{"compound": "hydroxylated monoclinic HfO2(-111), with 2.3 terminal OH and 2.3 bridging OH per nm²", "system": "band of the W-O stretch of O bonded to three Hf and W (mixed with the symmetric Hf-O stretch of O bonded to three Hf and W; one mode per cell) at the reacting site after the step O-H* + WF6 → O-WF5* + HF, 1.3 nm² cell", "method": "PBEsol", "remark": "such values missed their lab check in r2SCAN+rVV10; other bonds also changed, which the equation doesn't show; the product may have lower forms", "harmonic frequency [cm⁻¹]": 604}
{"compound": "HCl-modified α-quartz SiO2(0001) (initially bare, siloxane-bridged, 3.5 HCl/nm²)", "system": "recoil ejection of H from the surface, topmost H, bonded to 1 surface O atom, initial velocity along the outward normal, 1.44 nm² supercell, T = 0 K", "method": "r²SCAN", "remark": "on a coarse k-mesh that may miss the band edges", "calculated slab band gap before the recoil [eV]": 6.43}
{"compound": "amorphous In-Ga-Zn oxide (In:Ga:Zn = 3:1:1)", "system": "In atom (bonded to 5 O and 1 H; to 6 O without the defect; 2.01 Å from the defect) at an O vacancy with one H 3.6 Å away (charge -1; as H on metal; the missing O was bonded to 2 In and 1 Zn; the metals nearest to the vacant site are In at 1.6 Å, In at 2.1 Å, In at 2.2 Å, Zn at 2.6 Å and Zn at 3.1 Å)", "method": "HSE06 on r2SCAN geometries", "remark": "such values missed their lab check, which had only other elements; a learned potential made the glass; it may ionize in a larger cell; metals trap two of the electrons, and in HSE06 such forms are almost never as stable as charge +1", "nuclear quadrupole interaction constant C_Q(¹¹⁵In) [MHz]": -181}
{"compound": "cubic BN", "space_group": "F-43m", "system": "S–vacancy defect pair (S(N)–V(B)), charge -2, atom: N with 3 B at 1.47 Å, 1.7 Å from the defect", "method": "r2SCAN ΔSCF", "remark": "such values missed their lab check", "N 1s BE shift vs. pristine crystal [eV]": -3.54, "initial-state component of the nitrogen 1s XPS chemical shift, referenced to the defect-free host [eV]": -3.63, "final-state contribution to the N 1s core-level shift relative to the perfect crystal [eV]": 0.09}
{"compound": "amorphous Ga-Zn-O with Ga:Zn = 1:2", "system": "Ga atom (bonded to 4 O; 3.29 Å from the defect) at interstitial H (charge +1; as a hydroxyl; nearest metals Zn at 2.5 Å, Ga at 2.5 Å, Zn at 2.6 Å, Zn at 2.9 Å and Zn at 3.1 Å)", "method": "r²SCAN", "remark": "not checked against measurements; a learned potential made the glass; without the cell's charged background, about 0.2 eV higher per unit of positive charge; with the core hole its sign may differ", "initial-state gallium 1s core-electron binding energy minus its mean value in the film without defects [eV]": -0.60, "initial-state contribution to the Ga 1s binding energy shift, referenced to the same atom with no defect present [eV]": 0.17}
{"compound": "SiHCl3(ad) → SiHCl2(ad) + Cl(ad) on Co/Si-terminated CoSi(100) precovered with CO at 3.4 × 10¹⁴ cm⁻²", "system": "supercell area of 1.17 nm²", "method": "RPBE//rev-vdW-DF2", "remark": "only an estimate, as no saddle converged", "transition-state energy relative to the separately adsorbed products [eV]": 0.57, "transition-state energy referenced to the vapour-phase reactant [eV]": 0.06}
{"compound": "amorphous Ga-Zn-O with Ga:Zn = 1:1", "system": "Zn atom (bonded to 4 O at 1.97 to 1.98 Å), non-defective cell, melt-quench realization 5", "method": "r²SCAN", "remark": "such values missed their lab check; a learned potential made the glass", "⁶⁷Zn C_Q [MHz]": 6.6, "quadrupole asymmetry parameter η": 0.55}
{"compound": "Si(100)-(2×1), with one H on each dimer atom", "system": "surface Si atom (bonded to 3 Si, and to V of the adsorbate; 0.1 Å below the adsorbate-free surface's top heavy atom) beside the adsorbed product of the step Si-H* + VOCl3 → Si-VOCl2* + HCl, coverage 0.85 per nm²", "method": "r2SCAN on r2SCAN+rVV10 geometries", "remark": "the product may have lower forms", "ground-state q_Bader(Si) [e]": -0.15, "q_Bader(Si) with the core hole (hole charge included) [e]": -1.28}
{"compound": "tetragonal CuAl2", "space_group": "I4/mcm", "system": "random substitution of copper by nickel, 74% of Cu sites, equivalent to 24.8 per 100 total lattice sites", "method": "PBEsol", "electronic density of states at the Fermi energy, N(E_F) [states/(eV atom)]": 0.40}
{"compound": "bare β-Ga2O3(010)", "system": "surface Ga atom (bonded to H and 3 O; level with the adsorbate-free surface's top heavy atom) beside reacted trisilylamine (split into H8NSi3 (on Ga and O) and H (on Ga)), coverage 0.73 per nm²", "method": "r2SCAN on r2SCAN+rVV10 geometries", "remark": "the surface is metastable, as it has a lower form; other products may be lower", "ground-state q_Bader(Ga) [e]": 1.64, "q_Bader(Ga) with the core hole (hole charge included) [e]": 2.01}
{"compound": "cleavage of the indium-nitrogen (In-N) bond of the InN model cluster In(OH)2(H2O)-NHIn(OH)2(H2O) by H2O2 in water, the O-O bond of H2O2 remaining whole", "system": "3 extra explicit H2O, [etchant] = 1 M, incoming ligand coordinates to the metal first", "method": "PBE0-D3(BJ)/SMD//B3LYP-D4", "remark": "this method missed its lab check; includes the metal's uptake of water; the metal may hold too few waters; forms with a further bridge, which can be much lower, were left out", "G(TS1) − G(separated reactants) for In–O bond formation with H transfer at 25 °C [kJ/mol]": -6.5, "Gibbs free energy change ΔG on going from the separated reactants to the second TS (In–N scission) at 25 °C [kJ/mol]": 28.9, "Gibbs free energy change from the separated reactants to the product complex at 25 °C [kJ/mol]": -34.3}
{"compound": "surface reaction H2(ads) → 2 H(ads) on Rh(211) with 2.2 preadsorbed EtCp ligands per nm²", "system": "supercell area of 1.78 nm²", "method": "harmonic transition-state theory on r2SCAN+rVV10//rev-vdW-DF2", "remark": "the same calculation in rev-vdW-DF2 missed its lab check on clean surfaces' barriers; it may split as it lands; the layer rearranges into a higher form than its reference, and a lower one may exist; the search may have missed a lower arrangement of the layer; the slab's lower magnetic state isn't used", "log10(k_f/s⁻¹) at 200 °C": 12.9, "log10(k_f/s⁻¹) at 300 °C": 12.6, "log10(k_f/s⁻¹) at 400 °C": 12.5}